Simulation summary

With r2SCAN meta-GGA, we obtain for the (100) surface of LaVNiP2 (space group I-4m2) (7.6 Å film) an avg. NN distance r$_{NN}$ of 2.414 Å, a distance between the top and bottom atomic planes of the slab of 8.513 Å and a minimum interatomic distance of 2.181 Å. Calculations on a two-dimensional (2D) nanosheet of tellurobismuthite (dibismuth tritelluride) (3 ML) with r²SCAN+D3(BJ) yield an avg. NN distance r$_{NN}$ of 3.098 Å, a thickness t measured between outermost atomic centres of 28.54 Å and an average layer-to-layer distance of 10.51 Å. Calculations on a (100) slab of monoclinic Ga$_{7}$Cu$_{2}$Sr$_{3}$ (space group C2/m) (4.6-Å-thick slab) with r2SCAN meta-GGA yield an avg. NN distance r$_{NN}$ of 2.664 Å, a distance between the top and bottom atomic planes of the slab of 3.592 Å and a minimum interatomic distance of 2.415 Å. Calculations on a thin (110)-oriented layer of cadmium monoxide (around 11 angstroms thick, outermost cadmium swapped out for mercury) with GGA-PBEsol yield an avg. NN distance r$_{NN}$ of 2.207 Å, a thickness t measured between outermost atomic centres of 8.795 Å and a distance from a substituent to the closest unsubstituted atom of the slab of 2.350 Å. With r2SCAN meta-GGA, we obtain for a (100) slab of tetragonal Ni$_{5}$Co$_{4}$ (space group I4/mmm) (14.7-Å-thick slab) an avg. NN distance r$_{NN}$ of 2.406 Å, a distance between the top and bottom atomic planes of the slab of 13.41 Å and a minimum interatomic distance of 2.306 Å. Calculations on a sheet of AgSb2Te4 (space group R-3m) (1 layer) with r²SCAN+D3(BJ) yield an avg. NN distance r$_{NN}$ of 2.963 Å, a thickness t measured between outermost atomic centres of 10.55 Å and a lattice constant a of 4.219 Å. With HSE06 hybrid DFT, we obtain for the (100) surface of Rb2PdSSe (space group Cmc21) (7.4 Å film) an avg. NN distance r$_{NN}$ of 2.682 Å, a distance between the top and bottom atomic planes of the slab of 6.514 Å and a minimum interatomic distance of 2.232 Å. With HSE06 hybrid DFT, we obtain for a (11$\bar{2}$0) slab of rhombohedral trimagnesium dinitride (space group R$\bar{3}$c) (8.1-Å-thick slab) an avg. NN distance r$_{NN}$ of 2.034 Å, a distance between the top and bottom atomic planes of the slab of 7.085 Å and a minimum interatomic distance of 1.938 Å. With GGA-PBEsol, we obtain for a (110) slab of orthorhombic NiCoGeSi (space group Pmm2) (4.4-Å-thick slab) an avg. NN distance r$_{NN}$ of 2.327 Å, a distance between the top and bottom atomic planes of the slab of 2.656 Å and a minimum interatomic distance of 2.297 Å. Calculations on a (001) slab of orthorhombic Ru$_{6}$NbTi$_{5}$ (space group Immm) (6.5-Å-thick slab) with r2SCAN meta-GGA yield an avg. NN distance r$_{NN}$ of 2.618 Å, a distance between the top and bottom atomic planes of the slab of 4.442 Å and a minimum interatomic distance of 2.565 Å. Calculations on the (010) surface of YWN3 (space group C2/m) (5.3 Å film) with HSE06 hybrid DFT yield an avg. NN distance r$_{NN}$ of 1.908 Å, a distance between the top and bottom atomic planes of the slab of 5.150 Å and a minimum interatomic distance of 1.734 Å. Calculations on the (110) surface of MgHf4Zr5 (space group P4/mmm) (8.9 Å film) with r2SCAN meta-GGA yield an avg. NN distance r$_{NN}$ of 3.002 Å, a distance between the top and bottom atomic planes of the slab of 6.978 Å and a minimum interatomic distance of 2.990 Å.